DFT results

[DFT (r2SCAN)] CaPdAs (calcium palladium arsenide) (space group No. 187): elastic constant C13 = 51.08 GPa, elastic constant C33 = 63.12 GPa, elastic constant C44 = 30.52 GPa, Poisson's ratio (Hill average) = 0.327, longitudinal speed of sound in a polycrystal = 4.394 km/s, transverse speed of sound in a polycrystal = 2.227 km/s
[DFT (PBEsol)] BaCdZn2 (space group R3m): elastic constant C13 = 20.93 GPa, elastic constant C33 = 59.74 GPa, elastic constant C44 = 9.68 GPa, Poisson's ratio (Hill average) = 0.311, longitudinal speed of sound in a polycrystal = 3.183 km/s, transverse speed of sound in a polycrystal = 1.668 km/s
[vdW-DF] Mg2CuAlSe4 (magnesium copper aluminum selenide) (space group No. 121): elastic constant C13 = 39.66 GPa, elastic constant C33 = 62.07 GPa, elastic constant C44 = 26.92 GPa, Poisson's ratio (Hill average) = 0.321, longitudinal speed of sound in a polycrystal = 4.470 km/s, transverse speed of sound in a polycrystal = 2.296 km/s
[DFT (PBEsol)] CsKSe (cesium potassium selenide) (space group No. 129): elastic constant C13 = 12.85 GPa, elastic constant C33 = 28.13 GPa, elastic constant C44 = 5.97 GPa, median energy of the optical transitions = 5.098 eV, Poisson's ratio (Hill average) = 0.308, longitudinal speed of sound in a polycrystal = 2.642 km/s
[HISS] GdPt3Ge (space group P4mm): elastic constant C13 = 95.02 GPa, elastic constant C33 = 224.2 GPa, elastic constant C44 = 46.74 GPa, largest spin moment on one atom = 7.087 μB, Poisson's ratio (Hill average) = 0.307, longitudinal speed of sound in a polycrystal = 3.888 km/s
[DFT (r2SCAN)] Co3In2 (space group P-3m1): elastic constant C13 = 72.81 GPa, elastic constant C33 = 176.6 GPa, elastic constant C44 = 65.90 GPa, largest spin moment on one atom = 2.113 μB, Poisson's ratio (Hill average) = 0.315, longitudinal speed of sound in a polycrystal = 4.540 km/s
[DFT (PBEsol)] Co-Pt compound CoPt4 (space group No. 139): elastic constant C13 = 216.8 GPa, elastic constant C33 = 354.0 GPa, elastic constant C44 = 100.1 GPa, largest spin moment on one atom = 1.921 μB, magnetocrystalline anisotropy (positive for an easy axis) = 0.309 meV/atom, magnetocrystalline anisotropy per volume (positive for an easy axis) = 3.487 MJ/m³
[DFT (PBEsol)] SrRhO6Br (space group No. 149): elastic constant C13 = 53.85 GPa, elastic constant C33 = 118.2 GPa, elastic constant C44 = 43.07 GPa, Poisson's ratio (Hill average) = 0.293, longitudinal speed of sound in a polycrystal = 5.720 km/s, transverse speed of sound in a polycrystal = 3.096 km/s
[DFT (PBEsol)] W-Mo-Co compound WMoCo2 (space group No. 123): elastic constant C13 = 195.2 GPa, elastic constant C33 = 468.2 GPa, elastic constant C44 = 180.1 GPa, Poisson's ratio (Hill average) = 0.299, longitudinal speed of sound in a polycrystal = 6.039 km/s, transverse speed of sound in a polycrystal = 3.234 km/s
[DFT (PBEsol)] Sc2TeS (space group No. 123), same cell size and shape as Sc2TeSe: elastic constant C13 = 17.41 GPa, elastic constant C33 = 165.6 GPa, elastic constant C44 = 17.16 GPa, Poisson's ratio (Hill average) = 0.287, longitudinal speed of sound in a polycrystal = 4.862 km/s, transverse speed of sound in a polycrystal = 2.656 km/s
[DFT (LDA)] Fe-Ga compound Fe2Ga3 (space group No. 164): elastic constant C13 = 47.85 GPa, elastic constant C33 = 328.8 GPa, elastic constant C44 = 56.69 GPa, largest spin moment on one atom = 1.689 μB, magnetocrystalline anisotropy (positive for an easy axis) = 0.052 meV/atom, magnetocrystalline anisotropy per volume (positive for an easy axis) = 0.620 MJ/m³
[DFT (r2SCAN)] V-Fe-Ni compound VFe2Ni5 (space group No. 139) (remark: doubtful): elastic constant C13 = 145.1 GPa, elastic constant C33 = 310.7 GPa, elastic constant C44 = 138.4 GPa, largest spin moment on one atom = 2.935 μB, Poisson's ratio (Hill average) = 0.278, longitudinal speed of sound in a polycrystal = 6.258 km/s
[DFT (r2SCAN)] Sr-In compound SrIn (space group No. 166), relaxed from R-3m: elastic constant C13 = 15.66 GPa, elastic constant C33 = 25.39 GPa, elastic constant C44 = 24.85 GPa, Poisson's ratio (Hill average) = 0.231, longitudinal speed of sound in a polycrystal = 3.111 km/s, transverse speed of sound in a polycrystal = 1.839 km/s
[HSE12] Nb-Mn-Pd compound NbMnPd6 (space group No. 123), pressurized to 10 GPa: elastic constant C13 = 179.3 GPa, elastic constant C33 = 317.1 GPa, elastic constant C44 = 127.8 GPa, largest spin moment on one atom = 4.548 μB, Poisson's ratio (Hill average) = 0.304, longitudinal speed of sound in a polycrystal = 5.672 km/s
[DFT (r2SCAN)] K2CuAuC4 (space group P4/mmm): elastic constant C13 = 1.32 GPa, elastic constant C33 = 386.6 GPa, elastic constant C44 = 1.73 GPa, Poisson's ratio (Hill average) = 0.292
[DFT (LDA)] CsRbPdSi2 (space group P3m1): elastic constant C13 = 3.61 GPa, elastic constant C33 = 175.8 GPa, elastic constant C44 = 1.62 GPa, Poisson's ratio (Hill average) = 0.326
[DFT (LDA)] BaLuTe2Br (space group P4/mmm): elastic constant C13 = 14.90 GPa, elastic constant C33 = 109.4 GPa, elastic constant C44 = 13.28 GPa, Poisson's ratio (Hill average) = 0.287, longitudinal speed of sound in a polycrystal = 3.453 km/s, transverse speed of sound in a polycrystal = 1.888 km/s
[DFT (PBEsol)] La2CdZnSb2O2 (space group No. 115): elastic constant C13 = 41.97 GPa, elastic constant C33 = 77.93 GPa, elastic constant C44 = 11.36 GPa, Poisson's ratio (Hill average) = 0.337, longitudinal speed of sound in a polycrystal = 3.701 km/s, transverse speed of sound in a polycrystal = 1.837 km/s
[DFT (PBEsol)] Ba-Eu-Y compound BaEu4Y4 (space group No. 139): elastic constant C13 = 20.74 GPa, elastic constant C33 = 34.28 GPa, elastic constant C44 = 23.90 GPa, largest spin moment on one atom = 7.004 μB, Poisson's ratio (Hill average) = 0.257, longitudinal speed of sound in a polycrystal = 2.736 km/s
[DFT (PBEsol)] La-Ga compound La3Ga (space group No. 123): elastic constant C13 = 31.36 GPa, elastic constant C33 = 35.81 GPa, elastic constant C44 = 33.05 GPa, Poisson's ratio (Hill average) = 0.292, longitudinal speed of sound in a polycrystal = 2.894 km/s, transverse speed of sound in a polycrystal = 1.569 km/s
[hybrid DFT (HSE06)] CuZrN2 (copper zirconium nitride) (space group No. 156): elastic constant C13 = 98.98 GPa, elastic constant C33 = 314.2 GPa, elastic constant C44 = 34.93 GPa, Poisson's ratio (Hill average) = 0.393, longitudinal speed of sound in a polycrystal = 6.179 km/s, transverse speed of sound in a polycrystal = 2.599 km/s
[DFT (LDA)] RbCuC2 (rubidium copper carbide) (space group No. 131) (remark: doubtful: it relaxed to a cell whose proportions differ from the given one's by over 8%): elastic constant C13 = 16.69 GPa, elastic constant C33 = 23.27 GPa, elastic constant C44 = 3.83 GPa, Poisson's ratio (Hill average) = 0.313
[DFT (LDA)] Ni-Co-Pt compound NiCo6Pt (space group No. 187): elastic constant C13 = 161.4 GPa, elastic constant C33 = 499.1 GPa, elastic constant C44 = 114.2 GPa, largest spin moment on one atom = 1.665 μB, magnetocrystalline anisotropy (positive for an easy axis) = 0.038 meV/atom, magnetocrystalline anisotropy per volume (positive for an easy axis) = 0.575 MJ/m³
[HSE12s] TiAl3-type Pd3In (space group I4/mmm): elastic constant C13 = 142.9 GPa, elastic constant C33 = 176.5 GPa, elastic constant C44 = 79.09 GPa, Poisson's ratio (Hill average) = 0.364, longitudinal speed of sound in a polycrystal = 4.341 km/s, transverse speed of sound in a polycrystal = 2.009 km/s